DFT results

According to HSE06 hybrid DFT, interstitial H in the HfSiO4/Si(001) interface region (0.2 Å into the amorphous HfSiO4 from interface 1, the upper (001) face of Si against HfSiO4, bonded to 1 Si at charge +1, bonded to 1 Si at charge -1, Fermi level at the VBM of Si, against H2 molecules) (remark: one site in one model; not converged with the cell's size; not checked against measurements) has an E_f (q = +1) of -0.87 eV.
At the HSE06 hybrid DFT level, near-interface O vacancy in SiO2/Ge(001) (5.3 Å into the amorphous SiO2 from interface 2, at a site bonded to 2 Si, Fermi level at the VBM of Ge, against O2 molecules) (remark: one site in one model; not checked against measurements) shows an E_f (q = +2) of 8.70 eV, an E_f (q = +1) of 8.02 eV and an E_f (q = 0) of 5.03 eV.